Simulation summary

Q: What does HISS give for the (110) facet of CrAl₄ (space group I4/m, No. 87) (9.1 Å thick layer)?
A: The magnetic moment is 0.75 Bohr magnetons per atom.